Q: What does r2SCAN give for L12 Pd₃V?
A: The enthalpy of formation is -0.26 eV/atom.

Q: What does PET-OMat-S (machine-learned potential) give for Ni₃Te₄ [C2/m, no. 12]?
A: The enthalpy of formation is -0.21 eV/atom.